First-principles data

Nb2Te3 (space group No. 12) was studied in DFT-r2SCAN, where its density equals 6.97 g/cm³, its energy above competing phases equals 28 meV/atom, its cohesive energy equals 4.46 eV/atom and its states at Fermi level equals 0.41 per eV per atom.
Within DFT-r2SCAN, the (210) surface plane of CsCl-type MgRh (space group No. 221) is found to have a work function of 4.00 eV.